At the PBEsol on r2SCAN+rVV10 geometries level, a free-standing (011)-oriented film of polar orthorhombic HfO2 (Pmn21, 5 cation layers thick) (indexed on a 3.4 × 5.1 × 3.8 Å cell, with 2 × (O replaced by 2 F) on each face per 43 Å² cell, faces named by its polarization as cut) (remark: not checked against measurements; the film left that phase as it relaxed, and what it became depends on the search) shows a slab excess energy over the bulk crystal and isolated HF and H2O at 0 K, divided by the combined area of both faces of -0.366 J m-2, an energy with respect to the bulk monoclinic (P21/c) phase and isolated HF and H2O molecules at 0 K of 16.0 meV per cation and a ΔE_vac (P+ surface minus P− surface) of 0.00 eV.